Calculated properties

Ta2NbC3 [Immm], (001) surface, 9.4 Å film by PBE (remark: doubtful: it includes the strain energy of another functional's geometry) -> surface energy σ 3.28 J/m2
CsAsF6 [R-3], (11-20) surface, 11.1 Å film by r2SCAN -> surface energy σ 0.10 J/m2
IrRu2NiGe2 [P-4m2], (001) surface, 18.7 Å film by MACE-MPA-0 (machine-learned potential) -> surface energy σ 1.56 J/m2
orthorhombic ordered Ga0.5Al0.5Sb (010) surface [Pmc21], d_slab = 22.7 Å by PBE -> surface energy σ 0.46 J/m2
orthorhombic MgSiN2 [Pna21], (010) surface, 6.5 Å film by PBE -> surface energy σ 1.89 J/m2
rhombohedral BiGaMg4 (11-20) surface [R-3m], d_slab = 4.7 Å by PET-MAD-S 1.6 (machine-learned potential) -> surface energy σ 0.60 J/m2
rutile TiO2 (100) surface [P42/mnm], d_slab = 4.6 Å by optB86b-vdW (remark: doubtful: it includes the strain energy of another functional's geometry) -> surface energy σ 0.99 J/m2; vs measured: TiO2 (rutile, P42/mnm): mean surface energy 2.2 J/m² (surface enthalpy)
orthorhombic NiPtGeSi (100) surface [Pmn21], d_slab = 3.6 Å by PBE -> surface energy σ 1.09 J/m2
t-Te (0001) surface, d_slab = 21.8 Å by LDA (remark: doubtful: it includes the strain energy of another functional's geometry) -> surface energy σ 0.50 J/m2
monoclinic ZrGeSi (001) surface [C2/c], d_slab = 4.5 Å by PBEsol -> surface energy σ 1.68 J/m2
Ti3Mo4 [C2/m], (110) surface, 8.5 Å film by PET-OMat-S (machine-learned potential) -> surface energy σ 2.40 J/m2
orthorhombic TiZrHfN3 (010) surface [Imm2], d_slab = 9.0 Å by PBE -> surface energy σ 1.38 J/m2
monoclinic Mo4Nb3 (110) surface [C2/m], d_slab = 13.1 Å by PET-MAD-S 1.6 (machine-learned potential) -> surface energy σ 2.74 J/m2
rhombohedral BiTlSeTe (11-20) surface [R3m], d_slab = 4.3 Å by PET-OMAD-S (machine-learned potential) -> surface energy σ 0.26 J/m2
hexagonal TaN (10-10) surface [P63/mmc], d_slab = 7.6 Å by PET-OMat-S (machine-learned potential) -> surface energy σ 1.68 J/m2
tetragonal NiMo (101) surface [P4/mmm], d_slab = 10.7 Å by vdW-DF-cx (remark: doubtful: it includes the strain energy of another functional's geometry) -> surface energy σ 2.86 J/m2
monoclinic Ti5WC6 (100) surface [C2/m], d_slab = 19.2 Å by PBE (remark: doubtful: it includes the strain energy of another functional's geometry) -> surface energy σ 1.65 J/m2
monoclinic TiZrGe2Si2 (100) surface [C2], d_slab = 4.4 Å by MACE-MPA-0 (machine-learned potential) -> surface energy σ 1.25 J/m2
rhombohedral AlGaAsSb (11-20) surface [R3m], d_slab = 6.2 Å by LDA -> surface energy σ 0.76 J/m2
cubic InTa4Te4Se4 (001) surface [F-43m], d_slab = 5.6 Å by PET-OMat-S (machine-learned potential) -> surface energy σ 0.22 J/m2
InGa2SbAs2 [P3m1], (11-20) surface, 8.6 Å film by MACE-MPA-0+D3(BJ) (machine-learned potential) -> surface energy σ 0.64 J/m2
ZnSnO3 [C2/m], (100) surface, 10.4 Å film by PBE -> surface energy σ 0.91 J/m2
δ-WN (11-20) surface [P-6m2], d_slab = 4.3 Å by PBE (remark: doubtful: it includes the strain energy of another functional's geometry) -> surface energy σ 2.25 J/m2
rhombohedral PbBaSSe (11-20) surface [R3m], d_slab = 4.5 Å by PBE -> surface energy σ 0.28 J/m2